crystal	symmetry	system	theory	remark	result
ordered Ga0.2Al0.8Sb	I-4m2, tetragonal	-	PBEsol	-	mean atomic volume 29 Å3/atom
CdSn4Te5(110)	I4/mmm, tetragonal	9.4 Å film	r2SCAN	-	surface energy σ 0.2 J m⁻²
MnW3B8	Pm, monoclinic	-	r2SCAN	-	DOS near EF (about ±0.4 eV) 0.284 states/eV per atom; near-EF spin polarization 10.94 %; highest spin moment of any atom 3.003 μB; energy of mixing ΔE_mix (reference states: MnB2 and WB2, both in space group R-3m) -10.71 meV per atom
TaNb3Cr3	P6mm, hexagonal	-	PBEsol	-	DOS near EF (about ±0.4 eV) 0.971 states/eV per atom; energy of mixing ΔE_mix (reference states: Ta4Cr3 and Nb4Cr3, both in space group P6/mmm) 2.563 meV per atom
Sn3Ge4S3Se4	Cm, monoclinic	aluminum substitutional on germanium (Al_{Ge}) (site 2 of 4), 1 in 12	PBEsol	-	calculated energy separation between the highest filled and lowest empty states 0.000 eV
Hf3Ti4TaN8	R-3m, rhombohedral	neutral titanium-on-hafnium antisite defect (Ti_{Hf}), 32-atom cell, from the pure elements	vdW-DF2	doubtful: it includes the strain energy of another functional's geometry	formation enthalpy -0.6 eV
powellite (CaMoO4)	-	gadolinium substitutional on calcium (Gd_{Ca}), 1 in 4	PBEsol	-	net spin magnetic moment per cell 7.997 μB; highest spin moment of any atom 6.836 μB
CaSnHgO2Cl2	Cm	-	HSE06	-	calculated bandgap energy 3.2 eV
MoCo8	I4/mmm	(101) surface, 12.7 Å film	r2SCAN	doubtful	surface energy σ 2.6 J m⁻²
TiNb3Co8	P3m1, trigonal	tin substitutional on niobium (Sn_{Nb}) (next to 12 Co and 4 Nb), 1 in 9	r2SCAN	doubtful	substitution energy E_sub 0.2 eV
Fe3Co2Pt4(001)	C2/m, monoclinic	15.0 Å film	BLYP	-	vacuum work function 3.7 eV
Ta4Co3Ir3Al6	Fmm2, orthorhombic	-	PET-OMat-S (machine-learned potential)	-	arithmetic mean of the Voigt and Reuss shear moduli 53.24 GPa; VRH-averaged elastic modulus E 145.7 GPa; maximum zone-centre phonon frequency ω_max of the modelled cell 383.4 1/cm; energy of mixing ΔE_mix (reference states: Ta2Co3Al3 and Ta2Ir3Al3, both in space group P-4m2) -0.935 meV per atom; Poisson's ratio νH in the Hill approximation 0.368; aggregate compressional wave velocity VP 4.691 km s⁻¹
ordered Al0.5In1.5Ge2O7	R-3m, rhombohedral	-	MACE-MPA-0 (machine-learned potential)	-	mean atomic volume 11 Å3/atom
FeCoNi4S8	I-4m2, tetragonal	neutral cobalt self-interstitial (Co_{i}), 28-atom cell	AM05	-	DOS near EF (about ±0.4 eV) 0.553 states/eV per atom
RuPd5GeSi2	Amm2, orthorhombic	neutral palladium vacancy defect (Vac_{Pd}) (site 1 of 3), 36-atom cell	r2SCAN	-	average outward displacement of the defect's nearest neighbors -0.123 Å; max. displacement of host atoms 0.822 Å
Ba2OsInO6	Fm-3m, cubic	neutral barium-on-indium antisite defect (Ba_{In}), 40-atom cell, from the pure elements	PBEsol	not the ground state	formation enthalpy 0.1 eV
NbMoPt4	Pmmm, orthorhombic	-	PBEsol	-	DOS near EF (about ±0.4 eV) 0.580 states/eV per atom
Sc2SbTe(11-20)	P6_3/mmc, hexagonal	10.2 Å film	PBEsol	-	surface energy σ 1.0 J m⁻²
NiAlP	F-43m	(110) surface, 15.4 Å film	LDA	doubtful: it includes the strain energy of another functional's geometry	surface energy σ 1.4 J m⁻²
Y2Pt5Cu5	Pmmm, orthorhombic	neutral copper-on-yttrium antisite defect (Cu_{Y}) (18-fold site), 24-atom cell, from the pure elements	PET-OMat-S (machine-learned potential)	-	formation enthalpy 4.2 eV
Fr2NaTlF6	Fm-3m, cubic	neutral thallium vacancy defect (Vac_{Tl}), 40-atom cell	r2SCAN	doubtful: the cell's symmetry or starting geometry may have kept it from a lower structure	calculated energy separation between the highest filled and lowest empty states 0.000 eV
Y2PtTe	R-3m	(10-10) surface, 10.6 Å film	HISS	-	DOS near EF (about ±0.2 eV) 0.428 states/eV per atom
ordered WS1.5Te0.5	R3m, rhombohedral	-	rev-vdW-DF2	-	elastic tensor component C44 15.11 GPa; Poisson's ratio νH in the Hill approximation 0.219
Hf6CoPd2(010)	Amm2, orthorhombic	6.9 Å film	HSE06	-	calculated bandgap energy 0.0 eV